DFT results

formula; symmetry; method; energy of formation [eV per atom]
F2H4HfK2; No. 38; r2SCAN; -1.53
AlAu2Ca; No. 62; PET-OMat-S (machine-learned potential); -0.71